O vacancy in Sm(IO3)3 in P21/c (site 4e at 0.23 0.21 0.83, in equilibrium with the phases into which the crystal would decompose) was studied in r²SCAN with HSE06 band edges (remark: further charges may be stable), where its energy of formation for net charge +2 with the electron chemical potential at the VBM equals -2.09 eV, its energy of formation for net charge +1 with the electron chemical potential at the VBM equals -0.40 eV and its energy of formation for net charge 0 with the electron chemical potential at the VBM equals 1.68 eV.
A Cd-on-S antisite in MgCd$_4$S$_5$ (magnesium cadmium sulfide) in R3m (3a (0, 0, 0.15), allowed μ$_i$ giving the lowest defect ΔH$_f$) was studied in r²SCAN+rVV10 with HSE06 band edges, where its energy of formation for net charge +2 with the electron chemical potential at the VBM equals -0.76 eV.